First-principles data

When a (110) film of MgO (about 14 Å thick) is calculated with LDA, the ionization energy is 4.7 eV. We ran PBEsol on a (11-20)-oriented surface of trigonal CoAgAl (No. 156) (4.2-Å-thick slab) (remark: doubtful: it includes the strain energy of another functional's geometry) and found that its surface energy is 1.7 J m⁻². We ran PBEsol on a (100)-oriented surface of orthorhombic Rh2Sn (No. 62) (8.3-Å-thick slab) and found that its D(E) averaged from about 0.2 eV below to about 0.2 eV above E_F is 0.967 states/eV per atom. When triclinic Y2Sc2Si2O9F (No. 1) (middle dopant–dopant configuration) is calculated with PBEsol, the a-axis length is 6.590 Å, the length of lattice vector b is 7.827 Å, the c-axis length is 9.525 Å and the shortest F···F pair distance d_min is 3.027 Å. We ran PBEsol on the (11-20) surface of Li4AuCuSb2 (R3m) (4.5 Å film) and found that its average nearest-neighbor distance ⟨d_NN⟩ is 2.592 Å, its vertical distance between the film's topmost and bottommost nuclei is 2.932 Å and its minimum distance between any two atoms is 2.517 Å. We ran PBE on a substitutional S impurity at the N site (next to 3 Si) in hexagonal Ge3Si3N8 (No. 174) (1/16 substitution) and found that its a-axis length is 8.132 Å, its c-axis length is 3.023 Å, its average distance from the impurity site to the 3 nearest atoms is 2.151 Å and its lattice volume change on a per-atom basis is 6.412 %. We ran PBEsol on rhombohedral ZrSn3S8 (No. 166) (remark: doubtful) and found that its mean clamped-ion dielectric constant is 8.859 and its n_avg (long-wavelength limit, mean over directions) is 2.976. We ran PET-OMAD-S (machine-learned potential) on a (001)-oriented surface of orthorhombic WMo2Si6 (No. 21) (19.6-Å-thick slab) and found that its surface energy is 1.8 J m⁻².